Compound & Symmetry & Case & Theory & Remark & Result & experiment \\
\hline
NbCoCu4 & F-43m & +3% biaxial strain in the (001) plane & HSEsol & - & energy relative to the unstrained cell 21.18 meV/atom; mean in-plane stress, positive in tension 8.971 GPa & - \\
C$_6$H$_{13}$ClN$_2$ & #36 & - & MACE-MPA-0+D3(BJ) (machine-learned potential) & without LO-TO splitting & highest zone-center phonon frequency 3051 cm⁻¹ & - \\
C4H5N3S & P-1 & - & rVV10 & - & formation energy -0.05 eV per atom & - \\
RuGaCl$_6$ & #148 & - & DFT (PBEsol) & without LO-TO splitting & highest zone-center phonon frequency 331 cm⁻¹ & - \\
VCo$_3$ & #139 & - & r2SCAN meta-GGA & doubtful & density of states within about 0.2 eV of the Fermi level 0.908 states/eV per atom; mean Fermi velocity 3.040 10⁵ m/s; spin polarisation near the Fermi level -59.15 %; largest spin moment on one atom 1.627 μB & - \\
silicon(IV) oxide (SiO$_2$) & #9 & - & HSE06 hybrid DFT & - & mean electron effective mass 0.57 electron masses & SiO2 (amorphous): electron mass 0.5 m_e (film, tunnelling effective mass, thermally grown thin oxide, Fowler-Nordheim tunnelling) \\
Ga$_4$SbAs$_3$ & #8 & - & r2SCAN+SOC & - & formation energy -0.36 eV per atom & - \\
AgAlSTe & #1 & P1 chemical order, 58% hetero-pairs & PBEsol+D3(BJ) & doubtful: it includes the strain energy of another functional's geometry & energy relative to the I212121 order 3.848 meV/atom & - \\